Calculated properties

Bi2P2Te3 (R-3m, #166) / PBEsol / heat of formation 0.12 eV/atom